DFT results

1. Sc3CoPb3Ge2 in P-62m, hexagonal: PBEsol+SOC density of states within about 0.2 eV of the Fermi level 0.785 states/eV per atom, largest spin moment on one atom 0.614 μB, largest orbital moment on one atom, in size 0.082 μB
2. Li2CaAg2As2 in R-3m, rhombohedral: WC density of states within about 0.2 eV of the Fermi level 0.103 states/eV per atom
3. CuTlO2 in P-4m2, tetragonal: BEEF-vdW density of states within about 0.2 eV of the Fermi level 0.759 states/eV per atom, mean Fermi velocity 1.063 10⁵ m/s, shear modulus (Hill average) 6.96 GPa, Young's modulus (Hill average) 20.20 GPa, elastic constant C11 129.1 GPa, elastic constant C12 80.69 GPa
4. Rh7Ag in Fm-3m, cubic, +1.2% biaxial strain in the (001) plane: HSE density of states within about 0.2 eV of the Fermi level 0.897 states/eV per atom, energy relative to the unstrained cell 3.919 meV/atom, mean in-plane stress, positive in tension 3.776 GPa
5. BaPdNiAl5 in Imm2, orthorhombic: r²SCAN density of states within about 0.2 eV of the Fermi level 0.308 states/eV per atom
6. MoSi2-type Cr2Al, +2% uniaxial strain along [100], other dimensions held: MS-B86bl density of states within about 0.2 eV of the Fermi level 0.777 states/eV per atom, mean Fermi velocity 3.015 10⁵ m/s
7. Co4Al3Si in R3, rhombohedral, +5.4% shear strain between [1-100] and [0001]: DFT-LDA density of states within about 0.2 eV of the Fermi level 0.816 states/eV per atom
8. TaNbCo2Si4 in P-4m2: LAK density of states within about 0.2 eV of the Fermi level 0.711 states/eV per atom
9. IrPt2Cu3 in Pmmm: r²SCAN density of states within about 0.2 eV of the Fermi level 0.694 states/eV per atom, shear modulus (Hill average) 70.52 GPa, Young's modulus (Hill average) 191.7 GPa, Poisson's ratio (Hill average) 0.359, longitudinal speed of sound in a polycrystal 4.486 km/s, transverse speed of sound in a polycrystal 2.101 km/s
10. RbCo3O6 in C2/m, +2% biaxial strain in the (010) plane, other dimensions held: GGA-PBEsol density of states within about 0.2 eV of the Fermi level 0.670 states/eV per atom, spin polarisation near the Fermi level -87.93 %, largest spin moment on one atom 0.547 μB, energy relative to the unstrained cell 4.900 meV/atom, mean in-plane stress, positive in tension 3.202 GPa
11. Sc5Cu4Al in P4/mmm, tetragonal: r²SCAN density of states within about 0.2 eV of the Fermi level 0.650 states/eV per atom, shear modulus (Hill average) 45.65 GPa, Young's modulus (Hill average) 117.5 GPa, elastic constant C11 133.7 GPa, elastic constant C12 66.70 GPa, elastic constant C13 74.81 GPa
12. Fe6GaCd in P4/mmm, tetragonal, on the lattice of Fe6GaIn: LAK density of states within about 0.2 eV of the Fermi level 0.728 states/eV per atom, spin polarisation near the Fermi level -55.94 %, largest spin moment on one atom 2.887 μB
13. Sc4RhCo2Ag in R-3m, rhombohedral: r2SCAN+rVV10 (remark: doubtful: a missing or small moment may come from starting with too little spin, or none) density of states within about 0.2 eV of the Fermi level 0.597 states/eV per atom
14. nickel germanide in C2/m, monoclinic, +0.5% biaxial strain in the (001) plane: DFT-LDA density of states within about 0.2 eV of the Fermi level 0.407 states/eV per atom
15. AlLiF6 in R-3, on the lattice of AlAgF6: r²SCAN (remark: doubtful: a missing or small moment may come from starting with too little spin, or none) density of states within about 0.2 eV of the Fermi level 1.159 states/eV per atom
16. 4H hexagonal silver: DFT-LDA density of states within about 0.2 eV of the Fermi level 0.278 states/eV per atom, mean Fermi velocity 13.59 10⁵ m/s